hydroxylated monoclinic HfO2(-111), with 2.3 terminal OH, 2.3 bridging OH and 2.3 H2O per nm², recoil ejection of OH from the surface, 1.31 nm² cell, 0 K, initial velocity along the outward normal given to the whole OH unit, which is anchored by 1 O-Hf bond and whose O sits 0.56 Å below the top atom by DFT (r2SCAN) → pre-recoil O–Hf bond distance between the kicked species and the surface 2.08 Å, O-H interatomic distance within the group, before the kick 0.96 Å, net Bader (AIM) charge on the group in the pre-recoil state -0.69 e, initial Bader charge of the O recoil atom -1.28 e, average QTAIM charge of the Hf atoms directly bonded to it before the impulse 2.63 e